## CoMnPN3 [P21]
r2SCAN+rVV10 results
remark: the magnetic order is undecided
magnetic moment: 0.33 μB/atom

## rubidium barium niobium oxide (RbBa<sub>2</sub>Nb<sub>3</sub>O<sub>10</sub>) [Cm]
r2SCAN results
density: 5.53 g/cm³
energy above competing phases: 46 meV/atom
cohesive energy: 6.28 eV/atom

## CsLi4F5 [C2/m]
PBE results
density: 3.11 g/cm³
energy above competing phases: 39 meV/atom
cohesive energy: 4.15 eV/atom

## RbFeCl3 [I4_132, #214]
r2SCAN results
magnetic moment: 0.00 μB/atom